Calculated properties

When $\mathrm{Be_{Ga}}$ in GaN (net spin 1 μB at charge 0 and 0 μB at charge -1) is calculated with HSE06 (remark: this level is far from its measurements; such energies were too low in their lab check), the vertical transition energy for radiative electron capture, initial charge state 0 is 1.58 eV and the vertical photoionization energy for hole emission from charge state 0 is 1.63 eV.
We ran PBEsol ΔSCF on r²SCAN geometries on a Ru atom (bonded to 9 Ru at 2.59 to 2.73 Å and 2 Hf at 3.15 to 3.27 Å; 2.2 Å from the defect's centre; in the electrode's outer plane) at an O vacancy (2.2 Å into the amorphous HfO2 from the electrode's outer plane) in a stack of Ru/a-HfO$_2$/Ru junction with (0001)-oriented electrodes (remark: atoms' shifts narrowly missed their lab check; one small model of the interface; the stack has a lower, rebuilt form; includes a wider rearrangement of the stack) and found that its Ru 3d BE shift vs. RuO$_4$(g) (solid from E$_F$, gas from E$_{vac}$) is -15.01 eV, its Ru 3d CLS vs. the average BE in the defect-free electrode interior is -0.43 eV, its Ru 3d initial-state shift with respect to the average binding energy in the electrode interior of the defect-free stack is -0.35 eV and its Ru 3d CLS, final-state part (ref. electrode interior mean, no defect) is -0.08 eV.